{"formula": "acetic acid adsorbed on α-quartz SiO2(0001) with 9.7 geminal silanols per nm²", "case": "coverage 0.70 per nm², intact", "xc": "ωB97M-V//r²SCAN+rVV10", "remark": "the same calculation in r2SCAN+rVV10 missed its lab check", "adsorption energy E_ads (negative = exothermic) [eV]": -0.67}